crystal & space group & system & functional & result \\
\hline
ordered CdAs₀.₅P₀.₅ & P2₁/c, No. 14 & temperature: 300 & derived from AMSET without the carriers' screening of phonons (r2SCAN's bands fitted to HSE06's, with spin-orbit coupling), and from the phonons' Boltzmann equation (r2SCAN+rVV10) & figure of merit zT at 900 K and optimal electron doping, with κl scaled from its 300 K value 2.93 \\
ZnBeP₂ON₄ & Cmc2₁, No. 36 & temperature: 300, grain: 20 & r2SCAN meta-GGA & κL along c at 300 K (r2SCAN-BTE) 26.81 W m⁻¹ K⁻¹ \\
KNaMo₂O₄ & P6₃/mmc, No. 194 & - & r2SCAN+U & calculated minimum vertical gap between the valence and conduction bands 3.10 eV \\
Y₃Cu₂Al₇ & R3̄m, No. 166 & - & r2SCAN meta-GGA & phonon-limited resistivity at 300 K along the most conductive direction (r2SCAN, with any spin-orbit correction) 20.32 micro-ohm cm \\
YAsO3 & P41212 & - & r2SCAN+rVV10 & maximum acousto-optic figure of merit M2 for longitudinal waves 12.96 10⁻¹⁵ s³/kg; maximum Brillouin figure of merit n⁷p²/(ρv) 257 10⁻⁹ m² s/kg; pressure dependence of the mean index of refraction d⟨n⟩/dP 8.83 10⁻³ per GPa; max. stress optical coefficient (SOC) 6.79 per TPa \\
yttrium sesquitelluride (Y₂Te₃) & Pnma, No. 62 & without spin polarization & vdW-DF3-opt2 & cell volume per atom 30 Å3/atom \\
CsNaGd2S4 & R-3m & - & r2SCAN+rVV10 & ΔEf -2.1 eV atom⁻¹ \\
CsAlSeS & Cc, No. 9 & temperature: 300 & r2SCAN meta-GGA & highest principal lattice thermal conductivity (LTC) at 300 K from an r2SCAN phonon BTE calculation 2.15 W m⁻¹ K⁻¹; direction-averaged phonon thermal conductivity of the isotopically pure crystal at 300 K from the Boltzmann transport equation with r2SCAN 0.96 W m⁻¹ K⁻¹; four-phonon scattering fraction for heat-carrying modes at 300 K from the Boltzmann transport equation with r2SCAN 20.0 %; mean free path above which phonons carry half of the heat at 300 K (Boltzmann transport, r²SCAN) 3.6 nm; κph,a (300 K, r2SCAN BTE) 0.66 W m⁻¹ K⁻¹; b-axis κl at T = 300 K obtained by solving the BTE with the r²SCAN functional 0.32 W m⁻¹ K⁻¹ \\
AlGe₂P & R3m, No. 160 & temperature: 300, grain: 20 & Boltzmann equation in PET-MAD, on a structure that the potential relaxed and DFT didn't & average lattice thermal conductivity at 300 K from the Boltzmann transport equation with a machine-learned potential 42.81 W m⁻¹ K⁻¹; BTE-calculated κ_latt in the direction of easiest heat flow at 300 K (ML interatomic potential) 46.77 W m⁻¹ K⁻¹; lowest principal lattice thermal conductivity (LTC) at 300 K from a phonon BTE calculation with a machine learning potential (MLP) 34.91 W m⁻¹ K⁻¹; lattice thermal conductivity anisotropy ratio κ_max/κ_min at 300 K (BTE, machine-learned potential) 1.34; isotopically pure mean κL at 300 K (MLIP, BTE) 46.90 W m⁻¹ K⁻¹; average phonon linewidth-to-frequency ratio at 300 K from the Boltzmann transport equation with a machine-learned interatomic potential 0.39 % \\
Bi₁₄O₁₄(TeO₃)₄TeSe₂ & Fmm2, No. 42 & - & r2SCAN+rVV10 & crystal density 8.56 g/cm3; energy above the convex hull of competing phases 8 meV per atom; cohesive energy 3.96 eV atom⁻¹ \\
Gd₃Ti₄SbO₁₄ & P2₁, No. 4 & temperature: 300 & r2SCAN+U & relative weight of four-phonon processes in the scattering of heat-conducting phonons at 300 K (r2SCAN+U Boltzmann transport) 6.9 %; Λ50 (r2SCAN+U phonon BTE, 300 K) 42.9 nm \\
Ti₅Sn₃ & P6₃/mcm, No. 193 & start: r²SCAN & G0W0@r2SCAN & G0W0 quasiparticle lifetime of electrons 2 eV above the Fermi level 2.8 fs; G₀W₀ IMFP for 2 eV electrons 0.3 nm; G0W0 hole lifetime at 2 eV 4.5 fs; G0W0 hole inelastic mean free path at 2 eV 1.0 nm; G₀W₀ IMFP for 5 eV electrons 0.3 nm \\